## monoclinic W3Si5Ge in C2, monoclinic
SG4 results
mixing energy relative to WSi2 and WGe2 in the P6222 structure: 15.23 meV atom⁻¹